1. orthorhombic CaNi3Se4 (#51): DFT (r2SCAN) net spin moment 0.0 μ_B/atom